Calculated properties

| Crystal | Symmetry | Method | Result |
|---|---|---|---|
| Zn2TeSe | I-42d | the study of doping limits (r2SCAN+rVV10, against HSE06's band edges) | p-type doping limit above the valence-band top -0.47 eV; n-type doping limit below the conduction-band bottom 0.23 eV; higher doping limit 0.23 eV |
| Zr6SiSb2 | Immm | r²SCAN | bulk modulus 114 GPa |